At the DFT (r2SCAN) level, a neutral Cu interstitial in K2AcLaS4 (space group P2/m) (32-atom cell) shows a maximum atomic displacement in the host lattice of 0.297 Å.